Calculated properties

Q: What does rev-vdW-DF2 give for AcSbTe$_{2}$ (space group #38)?
A: The density is 7.32 g cm⁻³, the E$_{compound}$ − E$_{competing}$ phases is 180 meV atom⁻¹ and the Fermi-level density of states is 0.47 per eV per atom.

Task: estimate the r²SCAN result for InBi$_{2}$NaO$_{6}$ (space group #143).
Answer: density 7.83 g cm⁻³, E$_{compound}$ − E$_{competing}$ phases 53 meV atom⁻¹ and crystal binding energy relative to isolated atoms 3.88 eV atom⁻¹

Task: estimate the PBEsol result for layered perovskite Ti$_{2}$Nd$_{2}$O$_{7}$.
Answer: density 6.14 g cm⁻³
Experiment gives Ti2Nd2O7 (P21/m) a density of 5850 kg/m³, or 5.85 g/cm³.

Task: estimate the BEEF-vdW result for Ca3N (space group P-3m1).
Answer: density 1.98 g cm⁻³ and Fermi-level density of states 0.50 per eV per atom

Task: estimate the r²SCAN+rVV10 result for PbBrCl3 (space group P21/m).
Answer: density 4.62 g cm⁻³, E$_{compound}$ − E$_{competing}$ phases 65 meV atom⁻¹ and crystal binding energy relative to isolated atoms 2.57 eV atom⁻¹

Q: What does r²SCAN give for KAlTiO4 (space group Pc) (no spin)?
A: The density is 2.43 g cm⁻³ and the crystal binding energy relative to isolated atoms is 5.97 eV atom⁻¹.

Q: What does r²SCAN+rVV10 give for Be (space group #194)?
A: The density is 1.90 g cm⁻³, the E$_{compound}$ − E$_{competing}$ phases is 30 meV atom⁻¹, the crystal binding energy relative to isolated atoms is 3.86 eV atom⁻¹ and the Fermi-level density of states is 0.05 per eV per atom.
In the lab, Be (hcp, P63/mmc) shows a cohesive energy of 3.32 eV per atom. In the lab, Be (α, P63/mmc) shows a density of 1.85 g/cm³.

Q: What does r²SCAN give for MnNiCuTmO$_{6}$ (space group #146)?
A: The density is 7.14 g cm⁻³ and the E$_{compound}$ − E$_{competing}$ phases is 132 meV atom⁻¹.

Task: estimate the r²SCAN result for Pb2MgTeO6 (space group R3).
Answer: density 8.57 g cm⁻³, E$_{compound}$ − E$_{competing}$ phases 2 meV atom⁻¹ and crystal binding energy relative to isolated atoms 4.28 eV atom⁻¹

Q: What does r²SCAN give for CdAgAcSe$_{3}$ (space group #63)?
A: The density is 7.22 g cm⁻³ and the crystal binding energy relative to isolated atoms is 3.69 eV atom⁻¹.

Q: What does r²SCAN+rVV10 give for LuNa$_{3}$I$_{6}$ (space group #5)?
A: The density is 4.53 g cm⁻³, the E$_{compound}$ − E$_{competing}$ phases is 12 meV atom⁻¹ and the crystal binding energy relative to isolated atoms is 3.16 eV atom⁻¹.

Q: What does r²SCAN+rVV10 give for In$_{3}$Rb$_{2}$ (space group #139)?
A: The density is 4.62 g cm⁻³, the E$_{compound}$ − E$_{competing}$ phases is -18 meV atom⁻¹ and the crystal binding energy relative to isolated atoms is 2.18 eV atom⁻¹.

Q: What does r²SCAN give for Sr$_{2}$N (space group #164)?
A: The density is 3.51 g cm⁻³, the E$_{compound}$ − E$_{competing}$ phases is -92 meV atom⁻¹, the crystal binding energy relative to isolated atoms is 3.47 eV atom⁻¹ and the Fermi-level density of states is 0.28 per eV per atom.
As measured, Sr2N (R-3m) has a density of 3.547 g/cm³ (X-ray).

Q: What does r²SCAN give for Cu$_{2}$KS$_{2}$ (space group #58)?
A: The density is 3.18 g cm⁻³, the E$_{compound}$ − E$_{competing}$ phases is 62 meV atom⁻¹, the crystal binding energy relative to isolated atoms is 3.54 eV atom⁻¹ and the Fermi-level density of states is 0.33 per eV per atom.

Task: estimate the r²SCAN result for NaGa2 (space group P4/nmm).
Answer: density 4.17 g cm⁻³ and Fermi-level density of states 0.38 per eV per atom

Q: What does r²SCAN give for ordered Mg$_{0.5}$Cd$_{0.5}$O (space group #227)?
A: The density is 6.26 g cm⁻³, the E$_{compound}$ − E$_{competing}$ phases is 61 meV atom⁻¹ and the crystal binding energy relative to isolated atoms is 4.17 eV atom⁻¹.